DFT results

compound, space group, theory, CIELAB lightness L*, a*, yellowness (b*), colour coordinate C* (CIELAB)
Ca6Pt5, Immm, r2SCAN meta-GGA, 84, -1, 10, 10
Ba2PdGa3Ge4, P-4m2, r2SCAN meta-GGA, 78, 5, 2, 5
CaY2Cu9, R-3m, r2SCAN meta-GGA, 84, -1, 9, 9
hcp Dy, P63/mmc, r2SCAN meta-GGA, 79, 1, -1, 1
La2PdPtZn, P21/m, r2SCAN meta-GGA, 73, 3, 2, 4
Ba2In2Ge2As, C2/m, r2SCAN meta-GGA, 76, -3, 2, 4
Yb2FeS4, Fd-3m, r2SCAN meta-GGA, 56, 1, 6, 6
LaPt4In, Cmmm, r2SCAN meta-GGA, 82, -1, 5, 5
LaMgGe2, Pnma, r2SCAN meta-GGA, 74, 2, -4, 5
Zr2Ni9Zn, P4/mmm, r2SCAN meta-GGA, 83, 2, 1, 2
Rh8InSb2, Immm, r2SCAN meta-GGA, 84, 1, 1, 1
Hf2Al3Si2, C2/m, r2SCAN meta-GGA, 78, 2, -2, 3
Ta2Fe3Ir, P63/mmc, r2SCAN meta-GGA, 82, -2, 6, 6
SrPd2Si2, P4/nmm, r2SCAN meta-GGA, 85, 0.00, 12, 12
Nb2CrRh, P4/mmm, r2SCAN meta-GGA, 83, 0.00, 4, 4
ScHfZn3, Cmcm, r2SCAN meta-GGA, 74, 3, 8, 8